First-principles data

Formula & System & Method & Remark & Result \\
\hline
low quartz SiO2(0001) with 9.7 F per square nanometre plus 4.2 adsorbed HF per square nanometre & cell area 1.44 nm² & r²SCAN+rVV10 & a rebuilt layer, which a real surface needn't reach; from a provisional projection & avg. ICOHP (Si–O back bonds, intact), before modification, surface Si binding 1 added F -9.14 eV; ICOHP_avg,after of retained Si–O back bonds for surface Si coordinated by 1 added F -9.27 eV \\
tetragonal SrTiO3(001) (TiO2 termination), clean at the outset, after O→Br exchange of 5.0 O per nm² with 2 Br per O removed & cell area 1.21 nm² & r²SCAN+rVV10 & a rebuilt layer, which a real surface needn't reach; from a provisional projection & ICOHP before modification, averaged over the intact back bonds between O and lifted surface Ti bound to 3 added Br -4.74 eV; average ICOHP of the intact Ti–O back bonds after modification for a lifted surface Ti atom bonded to 3 added Br -6.27 eV \\